Compound & Space group & Case & Theory & Remark & Result \\
\hline
cubic ZrCd$_3$ & Pm$\bar{3}$m, No. 221 & (1 1 1) surface plane, 15.0 Å film & DFT-LDA & - & density of electronic states g(E) within roughly 0.2 eV on either side of the Fermi level 0.808 states/eV per atom \\
cubic Cu$_3$Se$_2$Cl$_2$ & I2$_1$3, No. 199 & - & WC & - & density of electronic states g(E) within roughly 0.4 eV on either side of the Fermi level 0.874 states/eV per atom \\
MgTiZn & P4/nmm & In substituting for Mg, 1 in 8 & DFT (r2SCAN) & - & density of electronic states g(E) within roughly 0.4 eV on either side of the Fermi level 0.686 states/eV per atom \\
BaPbSrCaTe4 & P2/m & - & hybrid DFT (HSE06) & doubtful & m$_e$* 0.26 mₑ \\
orthorhombic Ge$_2$N$_2$O & Cmc2$_1$, No. 36 & Re-for-Ge substitution (ReGe), 12.5% Re & hybrid DFT (HSE06) & - & a 9.552 Å; unit-cell parameter b 5.827 Å; c 5.141 Å; avg. dopant–NN distance (4 neighbors) 1.917 Å; volume change per atom 2.941 % \\
tetragonal barium titanium oxide & - & W-for-Ti substitution (WTi), 1 in 8 & r²SCAN+D3(BJ) & doubtful: the moment doesn't fit the electron count, so bands are partly filled on this k-mesh & net spin magnetization integrated over the cell 0.889 Bohr magnetons; max. atomic spin moment m$_s$ 0.173 Bohr magnetons \\
Mn3CoSi4 & R3 & Ir substituting for Co, 1 in 4 & PBEsol+DMFT & - & long-time d-shell moment in the paramagnet (maximum over sites) 0.900 Bohr magnetons; largest instantaneous d-shell magnetic moment 2.066 Bohr magnetons \\
monoclinic HfPd$_5$Cu$_2$ & C2/m, No. 12 & neutral Pd on the Cu site (PdCu), 32-atom cell & DFT (r2SCAN) & - & average displacement of first-nearest-neighbor atoms away from the defect site 0.029 Å; maximum displacement of a host atom from its unrelaxed position 0.075 Å \\